{"compound": "FeTa2Se4", "space_group": "C2/m", "method": "DFT-r2SCAN", "bulk modulus K [GPa]": 86}
{"compound": "Sc12AgAl3", "space_group": "P4/mmm", "method": "DFT-r2SCAN", "bulk modulus K [GPa]": 65}